Calculated properties

single Ru atom inserted into an amorphous SiCN:H network with 21 at.% H, energetically preferred site of each cell, arithmetic mean over cells by DD-PBE0 on r2SCAN geometries (remark: not checked against measurements; the glass is a bond-switching model; charge or spin leaves the guest in some cells; the guest binds to a flaw of the glass in some cells; this method may prefer other sites; inside a band) → charge-state transition level (3+/2+) referenced to the VBM -0.48 eV
adsorbate-free Ir (111) facet, C atom (in C9H15Pt; bonded to 3 H and Pt; C-Pt 2.05 Å) of the adsorbed product of the step Pt(MeCp)Me3 → C9H15Pt* + H* (Pt(MeCp)Me3 dissociates at a C-H bond of the ring's methyl), adsorption density 0.98 nm⁻² by RPBE ΔSCF on r2SCAN+rVV10 geometries (remark: not checked against measurements; the product may have lower forms; a charge-transfer final state, so the main line may lie higher) → C 1s binding energy plus the adsorbate-free surface's work function, minus the 1s binding energy of C bonded to 3 H and Pt in gas-phase Pt(MeCp)Me3 0.20 eV